1. Ba$_{2}$Sr$_{7}$Ca$_{3}$ intermetallic (P2/m): r²SCAN closest Sr–Ca contact distance 4.00 Å, Sr–Sr nearest-neighbor distance 4.03 Å, Ba–Ba nearest-neighbor distance 4.20 Å, Ca–Ca nearest-neighbor distance 4.20 Å
2. Sr6MgAg2 (Immm): r²SCAN Ag–Ag nearest-neighbor distance 2.94 Å, closest Sr–Ag contact distance 3.25 Å, closest Mg–Ag contact distance 3.47 Å, closest Sr–Mg contact distance 3.64 Å
3. thallium plutonium vanadium sulfide (Tl$_{3}$Pu$_{2}$VS$_{6}$) (C2/m): r²SCAN closest V–S contact distance 2.51 Å, closest Pu–S contact distance 2.76 Å, closest Tl–S contact distance 3.16 Å
4. RbBaFe2Br8 (P-1): r2SCAN+U+rVV10 closest Fe–Br contact distance 2.37 Å, closest Ba–Br contact distance 3.26 Å, closest Rb–Br contact distance 3.64 Å
5. EuI$_{2}$·2H$_{2}$O (C2/c): r²SCAN closest O–H contact distance 0.97 Å, closest H–I contact distance 2.56 Å, closest Eu–O contact distance 2.69 Å
6. rubidium lanthanum neptunium selenide (Rb$_{2}$LaNpSe$_{4}$) (P2/m): r2SCAN+rVV10 closest Np–Se contact distance 2.97 Å, closest La–Se contact distance 3.02 Å, closest Rb–Se contact distance 3.43 Å
7. rubidium uranium iodide (RbUI$_{6}$) (C2/m): r2SCAN+rVV10 closest U–I contact distance 2.91 Å, closest Rb–I contact distance 3.75 Å
8. C13H13BrN2O5 (P21): r2SCAN+rVV10 closest C–Br contact distance 1.90 Å
9. W$_{3}$Cr$_{13}$ intermetallic (Amm2): r²SCAN Cr–Cr nearest-neighbor distance 2.56 Å, closest W–Cr contact distance 2.60 Å
10. cesium copper chloride (Cs$_{3}$CuCl$_{5}$) (I422): r2SCAN+U+rVV10 closest Cu–Cl contact distance 2.24 Å, closest Cs–Cl contact distance 3.38 Å
11. lanthanum iridium indium germanide (LaIr$_{4}$In$_{2}$Ge$_{4}$) (I$\bar{4}$2m): r²SCAN closest Ir–Ge contact distance 2.38 Å, closest Ir–In contact distance 2.74 Å, closest La–Ge contact distance 3.21 Å
12. magnesium aluminum vanadium oxide (Mg$_{30}$AlVO$_{32}$) (P4/mmm): r2SCAN+U closest Al–O contact distance 1.80 Å, closest Mg–O contact distance 2.03 Å, closest V–O contact distance 2.16 Å
13. NpKH$_{2}$Br$_{8}$ (P$\bar{1}$): r2SCAN+rVV10 closest H–Br contact distance 1.45 Å, closest Np–Br contact distance 2.68 Å, closest K–Br contact distance 3.26 Å
14. Sc5HfZr2 (Pbam): r²SCAN closest Sc–Zr contact distance 3.13 Å, closest Hf–Zr contact distance 3.15 Å, closest Sc–Hf contact distance 3.19 Å, Sc–Sc nearest-neighbor distance 3.20 Å
15. gallium plutonium fluoride (GaPuF$_{6}$) (Fm$\bar{3}$m): r2SCAN+U closest Ga–F contact distance 1.89 Å, closest Pu–F contact distance 2.29 Å
16. Ca2LaCu2 (P4/mbm): r²SCAN Cu–Cu nearest-neighbor distance 2.43 Å, closest La–Cu contact distance 3.05 Å, closest Ca–Cu contact distance 3.15 Å
17. NiSnF4 (C2): r2SCAN+U+rVV10 closest Ni–F contact distance 1.95 Å, closest Sn–F contact distance 2.10 Å
18. Li$_{4}$NiHgSn$_{2}$ intermetallic (P$\bar{4}$m2): r²SCAN closest Li–Sn contact distance 2.65 Å, closest Ni–Sn contact distance 2.65 Å, Li–Li nearest-neighbor distance 2.71 Å, closest Li–Hg contact distance 2.86 Å
19. monoclinic NaBBr₃ (P2₁/c, no. 14): r2SCAN+rVV10 B–B nearest-neighbor distance 1.70 Å, closest B–Br contact distance 2.06 Å, closest Na–Br contact distance 2.96 Å
20. C9H7BrN2O4 (P21): r2SCAN+rVV10 closest H–O contact distance 0.99 Å, closest H–N contact distance 1.01 Å, closest C–H contact distance 1.08 Å, closest C–O contact distance 1.22 Å, closest O–N contact distance 1.22 Å, C–C nearest-neighbor distance 1.38 Å
21. RbCoSbCl6 (P312): r2SCAN+U+rVV10 closest Co–Cl contact distance 2.46 Å, closest Sb–Cl contact distance 2.66 Å, closest Rb–Cl contact distance 3.23 Å
22. C$_{4}$H$_{8}$MnN$_{2}$O$_{6}$ (C2/c): r2SCAN+U+rVV10 closest N–H contact distance 1.02 Å, closest H–C contact distance 1.09 Å, closest C–O contact distance 1.25 Å, closest Mn–O contact distance 2.17 Å
23. silver germanide (Ag$_{5}$Ge) (Cmmm): r²SCAN Ag–Ag nearest-neighbor distance 2.87 Å, closest Ag–Ge contact distance 2.88 Å
24. scandium zinc silicide (Sc$_{3}$Zn$_{2}$Si$_{3}$) (Cmcm): r²SCAN Si–Si nearest-neighbor distance 2.41 Å, closest Zn–Si contact distance 2.43 Å, closest Sc–Si contact distance 2.77 Å
25. lithium osmium hydride (Li$_{3}$OsH$_{7}$) (Cm): r²SCAN closest Os–H contact distance 1.65 Å, closest Li–H contact distance 1.84 Å
26. C$_{32}$H$_{26}$N$_{2}$ (P$\bar{1}$): r2SCAN+rVV10 closest C–H contact distance 1.08 Å, closest C–N contact distance 1.30 Å, C–C nearest-neighbor distance 1.38 Å
27. TiMo$_{7}$ intermetallic (P4/mmm): r²SCAN Mo–Mo nearest-neighbor distance 2.72 Å, closest Ti–Mo contact distance 2.73 Å
28. magnesium palladium platinum silicide (Mg$_{2}$PdPt$_{3}$Si$_{4}$) (P$\bar{4}$m2): r²SCAN closest Pt–Si contact distance 2.36 Å, closest Pd–Si contact distance 2.45 Å, closest Mg–Si contact distance 2.97 Å
29. Ba7Ge(BO3)6 (R-3): r²SCAN closest B–O contact distance 1.37 Å, closest Ge–O contact distance 1.92 Å, closest Ba–O contact distance 2.63 Å
30. Na$_{2}$Pd$_{3}$In intermetallic (R$\bar{3}$m): r²SCAN closest Pd–In contact distance 2.69 Å, Na–Na nearest-neighbor distance 3.10 Å
31. Cu5O2(SeO3)2Cl2 (P21/c): r2SCAN+U closest Se–O contact distance 1.69 Å, closest Cu–O contact distance 1.94 Å, closest Cu–Cl contact distance 2.27 Å
32. Ta2PtS6 (C2/m): r2SCAN+rVV10 closest Pt–S contact distance 2.33 Å, closest Ta–S contact distance 2.48 Å